DFT results

HSE06 at r2SCAN's lattice gives the (C_O–Ta_Hf) defect complex in monoclinic HfO2 (charge state -2, 4-fold coordinated O site, C1 symmetry) a carbon–tantalum bond distance in the defect center of 2.032 Å.